{"compound": "La2Pd3AlGe4", "space_group": "P-4m2, #115", "method": "r2SCAN meta-GGA", "density [g/cm³]": 7.74}
{"compound": "Sc4PdGa2Al", "space_group": "R-3m", "method": "r2SCAN meta-GGA", "(ρλ)_max (worst transport axis) [×10⁻¹⁶ Ω m²]": 19.7}
{"compound": "C6H8Cl2N2Pt", "space_group": "P2/c, #13", "method": "r2SCAN+rVV10", "Bader partial charge averaged over N sites [e]": -1.08, "Bader partial charge averaged over H sites [e]": 0.26, "Bader partial charge averaged over Pt sites [e]": 0.66, "Bader partial charge averaged over C sites [e]": 0.10, "Bader partial charge averaged over Cl sites [e]": -0.58}
{"compound": "Li2CuW2O8", "space_group": "P-1, #2", "method": "r2SCAN meta-GGA", "density of states effective mass for electrons [m_e]": 10, "effective density of states in the conduction band at 300 K [cm⁻³]": 8.4e+20, "energy offset of the next same-spin conduction band [eV]": 1.69, "effective mass (holes) [m_e]": 3.9, "hole DOS mass mdh [m_e]": 6.2, "effective DOS Nv (T = 300 K) [cm⁻³]": 3.8e+20}
{"compound": "Ni9PdSb2", "space_group": "P4/mmm", "method": "r2SCAN meta-GGA", "saturation magnetic polarisation Js [T]": 0.18, "DOS spin polarization at EF [%]": -63}
{"compound": "Tl2CoCl4", "space_group": "P21/m, #11", "method": "HSE06 hybrid DFT", "calculated minimum direct band gap [eV]": 4.07, "calculated energy gap including spin-orbit interaction [eV]": 3.99}
{"compound": "Na2Mn2TiTe6", "space_group": "C2/m, #12", "method": "r2SCAN+rVV10", "DOS at the Fermi level (SOC included) [per eV per atom]": 0.35}
{"compound": "La2YRh4Sn3", "space_group": "P-4m2", "method": "r2SCAN meta-GGA", "shortest Rh–Sn distance [Å]": 2.61, "shortest Y–Rh distance [Å]": 2.78, "shortest La–Sn distance [Å]": 3.39}
{"compound": "RaFeBr4", "space_group": "I4122, #98", "method": "r2SCAN+U+rVV10", "in-plane (ab) hole effective mass [m_e]": 25, "mh* along c [m_e]": 4.6}
{"compound": "BaAgScS3", "space_group": "Cmcm, #63", "method": "r2SCAN meta-GGA", "average Bader volume of Ag [Å3]": 18.1, "average Bader volume of Ba [Å3]": 25.8, "average Bader volume of Sc [Å3]": 10.7, "average Bader volume of S [Å3]": 27.5}
{"compound": "Mn3Ga", "space_group": "Fm-3m, #225", "method": "r2SCAN meta-GGA", "imaginary part of the interband dielectric function at 3 eV": 13, "imaginary part of the interband dielectric function at 5 eV": 11}
{"compound": "Hf2ZrPd", "space_group": "P4/mmm, #123", "method": "r2SCAN meta-GGA", "optical absorption per unit volume of a small spherical particle in water between 400 and 700 nm [μm²/μm³]": 17, "optical absorption per unit volume of a small spherical particle in water between 700 and 1350 nm [μm²/μm³]": 4.0}
{"compound": "Y2CrZnAs2O2", "space_group": "P-4m2, #115", "method": "r2SCAN meta-GGA", "Bader partial charge averaged over Y sites [e]": 2.14, "Bader partial charge averaged over Cr sites [e]": 0.82, "Bader partial charge averaged over Zn sites [e]": 0.38, "Bader partial charge averaged over As sites [e]": -1.31, "Bader partial charge averaged over O sites [e]": -1.43}
{"compound": "BiIn2CrO6", "space_group": "R3, #146", "method": "r2SCAN+U", "B/G ratio": 2.76, "longitudinal speed of sound [km/s]": 5.71, "transverse speed of sound [km/s]": 2.83, "Debye velocity [km/s]": 3.17, "Debye temperature θD [K]": 403, "minimum lattice thermal conductivity κ_min [W m-1 K-1]": 1.2}
{"compound": "LaCeCu2Ge2", "space_group": "P-3m1, #164", "method": "r2SCAN meta-GGA", "ωp [eV]": 1.60, "r.m.s. Fermi speed [×10⁵ m/s]": 3.43, "product of electrical resistivity ρ and carrier mean free path λ [×10⁻¹⁶ Ω m²]": 76.9, "lowest plasma frequency ωp [eV]": 0.84, "highest plasma frequency ωp in any direction [eV]": 1.86, "ρλ product along the best axis [×10⁻¹⁶ Ω m²]": 58.9}
{"compound": "Ni4PdPt5", "space_group": "Pmmm", "method": "r2SCAN meta-GGA", "average Bader volume of Ni [Å3]": 9.9, "average Bader volume of Pd [Å3]": 13.8, "average Bader volume of Pt [Å3]": 16.4}